Calculated properties

β-phase Si$_{3}$N$_{4}$ (0001) surface functionalized with NH$_{2}$ at 6.0 groups/nm² and NH at 6.0 groups/nm², etch step (*N)2(*NH)Si(OCH3) + HF(g) → (*N)2(*NH)SiF + CH3OH(g) (HF replacing OCH3), lateral cell size: 1.50 nm² by HSE06-D3(BJ)//r2SCAN+rVV10 (remark: not checked against measurements) -> ΔE$_{ads}$ prior to reaction (< 0 when bound) -0.76 eV
(101)-oriented alpha-cristobalite SiO$_{2}$ with a silanol number of 4.9 OH/nm2 (all single silanols), reaction Ga-O-H* + SiH(NMe2)3 → Ga-O-SiH(NMe2)2* + HNMe2 (next cycle's ligand exchange; following O-H* + GaMe3 → O-GaMe2* + CH4 and then O-GaMe2* + H2O → O-GaMe(OH)* + CH4 and then O-GaMe(OH)* + H2O → O-Ga(OH)2* + CH4; the grafted Ga is bonded to one O and one OH of the surface), computational cell spanning 1.63 nm^2 by RPBE//r2SCAN+rVV10 (remark: not checked against measurements; includes a rearrangement of the surface; the starting surface has a lower form) -> ΔE$_{ads}$ of the pre-reaction complex (negative when bound) -0.08 eV
otherwise H-terminated Si(001)-(2×1) with nonrebonded SB steps, reaction Ga(CH3)3(g) → Ga(CH3)2* + CH3* (dissociative adsorption) at two neighbouring atoms of a step's edge (bare Si and bare Si), 4.73 nm² simulation cell by HSE06-D3(BJ)//r2SCAN+rVV10 (remark: not checked against measurements; its electronic state is in doubt) -> adsorption energy of the reactant before it reacts (negative values mean binding) -0.59 eV
H-terminated Ge(111), reaction SiH3CH3(g) + H* → SiH2CH3* + H2(g) (exchange with a surface group; the two bonds swap partners) at a surface Ge atom, 1.25 nm² simulation cell by rev-vdW-DF2//r2SCAN+rVV10 (remark: not checked against measurements) -> adsorption energy of the reactant before it reacts (negative values mean binding) -0.17 eV, energy of the separated products relative to the separated reactants -0.38 eV, product-complex energy relative to the separated reactants (products adsorbed, not yet desorbed) -0.42 eV, desorption energy of the gaseous product 0.04 eV
GaAs(100)-(2×2), ending in As dimers with one H each, etch step *AsH + HI(g) → I (on 2 Ga) + *AsH-H (HI splitting its H-I bond), 1.28 nm² cell by HSE06-D3(BJ)//r2SCAN+rVV10 (remark: not checked against measurements) -> ΔE$_{ads}$ before reaction (negative if bound) -0.54 eV, energy of the product relative to the separated reactants -1.04 eV